DFT results

YScPt₂ (P2₁/m, #11), Ag-for-Pt substitution (Ag_Pt) (10-fold site), substituted fraction x = 1/16; HSE06; D(E) averaged from about 0.4 eV below to about 0.4 eV above E_F 0.427 states/eV per atom